Calculated properties

crystal & symmetry & system & functional & volume [Å³ per atom] \\
\hline
SnGeSeTe & No. 123 & - & DFT-PBE & 27.7 \\
K2TaNbO6 & No. 160 & (0001) in-plane biaxial strain of -1.5% & rev-vdW-DF2 & 12.8 \\
InGaAsSb & No. 160 & uniaxial strain ∥ [0001]: +2% & PET-OMat-S (machine-learned potential) & 30.5 \\
CuAg7O4 & No. 166 & (10-10) in-plane biaxial strain of -1% & BLYP+D3(BJ) & 17.4 \\
TaCuBr2F & No. 47 & - & DFT-PBEsol & 20.4 \\
CdZnSe2 & No. 160 & (0001) in-plane biaxial strain of +2% & Stillinger-Weber (force field) & 25.7 \\
InGa2N3 & No. 36 & uniaxial strain ∥ [100]: -0.5% & GFN1-xTB (tight binding) & 14.1 \\
GeSi3 & No. 11 & at 4.5 GPa & DFT-r2SCAN & 19.9 \\